DFT results

Q: What does DFT (r2SCAN) give for Ba2CuNiO4 (C2/m)?
A: The V/N is 16 A^3/atom.

Task: estimate the hybrid DFT (HSE06) result for Nb2Co2GaBi (I-42d).
Answer: V/N 17 A^3/atom

Task: estimate the hybrid DFT (HSE06) result for Y6NbO12 (R-3).
Answer: V/N 13 A^3/atom

Task: estimate the PET-OMAD-S (machine-learned potential) result for InAl3As2Sb2 (R3m) (at 1.5 GPa).
Answer: V/N 27 A^3/atom

Q: What does DFT-PBEsol give for Cu5In (C2/m) (-3% biaxial strain in the (001) plane)?
A: The V/N is 12 A^3/atom.

Q: What does PET-OMat-S+D3(BJ) (machine-learned potential) give for CsRbKSb (F-43m)?
A: The V/N is 41 A^3/atom.

Q: What does PET-OMat-S (machine-learned potential) give for Pb2Zn3S2Se3 (R3m)?
A: The V/N is 28 A^3/atom.

Task: estimate the SCAN result for Pt2CuAl (I4/mmm).
Answer: V/N 13 A^3/atom

Task: estimate the HSE06+D3(BJ) result for Pt4Te3SSe4 (Cm).
Answer: V/N 20 A^3/atom

Q: What does PET-MAD-S 1.6 (machine-learned potential) give for Hf3Mo2WN6 (R32)?
A: The V/N is 13 A^3/atom.

Q: What does DFT-PBEsol give for CeSH (P6_3/mmc)?
A: The V/N is 16 A^3/atom.

Q: What does DFT (r2SCAN) give for Ta2V2WMn (P4mm)?
A: The V/N is 15 A^3/atom.